Computed values

According to PBEsol, Ni_Pt (site 1 of 2) in cubic Ti6Pt7Al16 (Fm-3m, No. 225) (substitution level 1/7) has a density of states within about 0.4 eV of the Fermi level of 0.365 states/eV per atom. At the GW (G0W0 from r²SCAN) level, orthorhombic CsRb3Pt2Bi4 (Amm2, No. 38) shows a calculated band gap of 0.7 eV. According to r2SCAN, the (1 0 0) tetragonal Co2NiAl surface (I-4m2, No. 119) (9.1 Å thick) has a density of states within about 0.2 eV of the Fermi level of 0.767 states/eV per atom, a spin polarisation near the Fermi level of -55.52 % and a largest spin moment on one atom of 1.944 μB. At the HSE06 level, the (0 0 1) tetragonal Fr5HF4 surface (I4/m, No. 87) (6.1 Å thick) shows an ionization potential of 3.8 eV. According to PBEsol, Fe_Al (next to 9 Al and 3 Mo) in rhombohedral MoAl5 (R-3c, No. 167) (10% Fe-doped) has a lattice constant a of 4.842 Å, a lattice constant c of 26.00 Å, a mean distance from the doped site to its 12 nearest neighbours of 2.716 Å and a change in volume per atom of -3.398 %. At the vdW-DF-cx level, the (1 0 0) tetragonal NiFe surface (P4/nmm, No. 129) (6.1 Å thick) shows a density of states within about 0.2 eV of the Fermi level of 1.126 states/eV per atom, a spin polarisation near the Fermi level of -66.40 % and a largest spin moment on one atom of 2.969 μB. According to r2SCAN, Ti_Nb (next to 8 Nb) in tetragonal Nb3Rh (P4/mmm, No. 123) (substitution level 1/24) has a substitution energy of 0.1 eV. At the mTASK level, ZrSn4S2Se8 (P1) shows a calculated widest gap near the Fermi level of 0.988 eV and a calculated gap between filled and empty levels of 0.988 eV.